Simulation summary

Ti2AsF (I4/mmm) was studied in r2SCAN+rVV10, where its average volume per atom equals 14 A^3/atom.
Within r2SCAN+U, CaYNiF7 (P21) is found to have an average volume per atom of 12 A^3/atom.
CaPtOF2 (Pmm2) was studied in DFT (r2SCAN) (remark: the magnetic order is undecided), where its max. atomic moment equals 0.10 μB, its saturation magnetic polarisation J_s equals 0.00 T, its absolute value of the spin polarization at E_F equals 3 % and its E(lowest non-FM order) − E(FM) equals 2 meV per magnetic atom.
Within DFT (r2SCAN), Cu2Mo2O5 (Pmma) is found to have a crystal density of 5.82 g/cm^3, an energy relative to the most stable decomposition products of 85 meV/atom, an E_coh per atom of 5.25 eV per atom and a DOS at the Fermi level of 0.32 per eV per atom.
Within DFT (r2SCAN), Zn2BeO3 (Cc) is found to have a calculated min. direct gap of 2.61 eV.
LaNiInRuO6 (P21/c) was studied in r2SCAN+U, where its magnetic moment equals 0.0 μ_B/atom.
Ti6VTc3O20 (I41md) was studied in r2SCAN+U, where its bulk modulus B equals 241 GPa.
SrRu2O4 (P4/mmm) was studied in DFT (r2SCAN), where its formation energy per atom equals -1.5 eV per atom.
Bi2O2(SO3) (P-1) was studied in r2SCAN+rVV10, where its magnetic moment equals 0.0 μ_B/atom.
TaRh3Ge3 (Pnma) was studied in DFT (r2SCAN), where its crystal density equals 10.92 g/cm^3, its energy relative to the most stable decomposition products equals 150 meV/atom, its E_coh per atom equals 5.56 eV per atom and its DOS at the Fermi level equals 0.67 per eV per atom.
Within DFT (r2SCAN), CrHfN (P4/nmm) is found to have an average volume per atom of 12 A^3/atom.
Within DFT (r2SCAN), Heusler Co2TiGe is found to have a crystal density of 8.10 g/cm^3, an energy relative to the most stable decomposition products of -50 meV/atom, an E_coh per atom of 5.01 eV per atom and a DOS at the Fermi level of 0.20 per eV per atom.
Within DFT (r2SCAN), PdSiTeO6 (P312) is found to have a max. atomic moment of 1.38 μB, a saturation magnetic polarisation J_s of 0.00 T and an E(lowest non-FM order) − E(FM) of -41 meV per magnetic atom.
Na2OsF7 (P21/c) was studied in DFT (r2SCAN), where its magnetic moment equals 0.0 μ_B/atom.
TiMn2Rh (P4/mmm) was studied in DFT (r2SCAN), where its formation energy per atom equals -0.4 eV per atom.
Within DFT (r2SCAN), Mg3MoN4 (P1) is found to have a shear modulus G of 112 GPa and a modulus of elasticity in tension of 271 GPa.